Computed values

Within PBEsol on HSE06 geometries, the H–Sc complex (H_i–Sc_Hf) in hafnium oxide [Pca21] (charge -1, spin 1/2, about C1 symmetry, nucleus: H with 1 O at 1.03 Å, 2 Hf at 2.32 to 2.57 Å and 1 Sc at 2.39 Å, part of the defect and with the most spin) (remark: this charge is never the stable one; the electron may be partly the host's own) is found to have an isotropic ¹H hyperfine coupling a of 32.6 MHz, an axial ¹H hyperfine coupling b (A∥ = a + 2b) of 17.5 MHz and a net spin on the atom (in its Voronoi cell) of 0.230 electrons.

Within DD-PBE0 on HSE06 geometries, a vacancy of B next to interstitial H in BN [F-43m] (charge +1, spin 3/2, about C3v symmetry, nucleus: H with 1 N at 1.03 Å, part of the defect, 2.04 Å from the atom with the most spin) (remark: a state with opposed spins is lower; not HSE06's ground state) is found to have an isotropic ¹H hyperfine coupling a of -2.40 MHz, an axial ¹H hyperfine coupling b (A∥ = a + 2b) of 4.59 MHz and a net spin on the atom (in its Voronoi cell) of 0.081 electrons.

The H–Mg complex (H_i–Mg_Ga) in cubic gallium arsenide (charge -1, spin 1/2, about Cs symmetry, nucleus: H with 1 As at 1.71 Å and 1 Mg at 2.08 Å, part of the defect and with the most spin) was studied in PBEsol on HSE06 geometries (remark: this charge is never the stable one; not fully relaxed), where its isotropic ¹H hyperfine coupling a equals 285 MHz, its axial ¹H hyperfine coupling b (A∥ = a + 2b) equals -0.32 MHz and its net spin on the atom (in its Voronoi cell) equals 0.173 electrons.

Within r2SCAN on HSE06 geometries, O on P's site next to interstitial H in zinc-blende GaP [F-43m] (charge +1, spin 1/2, about Cs symmetry, nucleus: H with 1 O at 0.99 Å, part of the defect, 2.19 Å from the atom with the most spin) (remark: this charge is never the stable one) is found to have an isotropic ¹H hyperfine coupling a of -12.1 MHz, an axial ¹H hyperfine coupling b (A∥ = a + 2b) of 24.0 MHz and a net spin on the atom (in its Voronoi cell) of 0.235 electrons.

Within HSE06, the H–N complex (H_i–N_O) in periclase (magnesium oxide) (charge +1, spin 1/2, about Cs symmetry, nucleus: H with 1 N at 1.02 Å and 3 Mg at 1.89 to 1.94 Å, part of the defect, 1.02 Å from the atom with the most spin) is found to have an isotropic ¹H hyperfine coupling a of -44.3 MHz, an axial ¹H hyperfine coupling b (A∥ = a + 2b) of 24.2 MHz, a net spin on the atom (in its Voronoi cell) of 0.045 electrons, a net s spin on the atom (in its PAW sphere) of -0.011 electrons and a net p spin on the atom (in its PAW sphere) of 0.007 electrons.

Within PBEsol on HSE06 geometries, the H–N complex (H_i–N_P) in zinc-blende indium phosphide [F-43m] (charge 0, spin 1/2, about C3v symmetry, nucleus: H with 1 N at 1.03 Å, part of the defect, 2.32 Å from the atom with the most spin) is found to have an isotropic ¹H hyperfine coupling a of -10.9 MHz, an axial ¹H hyperfine coupling b (A∥ = a + 2b) of 15.2 MHz and a net spin on the atom (in its Voronoi cell) of 0.180 electrons.